DFT-r2SCAN predicts that an N DB with two Si back bonds near the Si₃N₄/(001) Si interface (4.3 Å into the amorphous Si3N4 from interface 2, total charge 0, reaction: N• + H2 → N-H + H) (remark: one path at one site in one model; only H's modes are counted; not checked against measurements) has a ZPE(TS) − ZPE(initial state), H isotope of -0.139 eV, a ZPE correction to Ea,fwd with D in place of H of -0.098 eV, a zero-point shift of the backward barrier, protium of -0.081 eV, a zero-point vibrational energy correction to the reverse activation barrier, deuterium isotope of -0.057 eV, a reaction ZPE change, products minus reactants, with ¹H of -0.058 eV and a reaction ZPE change, products minus reactants, with D of -0.041 eV. DFT-r2SCAN predicts that an O vacancy near the interface of HfO2/SiO2 on Si(001) (model 2) (0.8 Å into the amorphous SiO2 from interface 1, the upper (001) face of Si against SiO2, total charge 0, reaction: Si-Si + H2O → Si-OH + H-Si) (remark: one path at one site in one model; only H's modes are counted, with one too many at the saddle; not checked against measurements) has a ZPE(TS) − ZPE(initial state), H isotope of -0.062 eV, a ZPE correction to Ea,fwd with D in place of H of -0.044 eV, a zero-point shift of the backward barrier, protium of 0.034 eV, a zero-point vibrational energy correction to the reverse activation barrier, deuterium isotope of 0.024 eV, a reaction ZPE change, products minus reactants, with ¹H of -0.096 eV and a reaction ZPE change, products minus reactants, with D of -0.068 eV.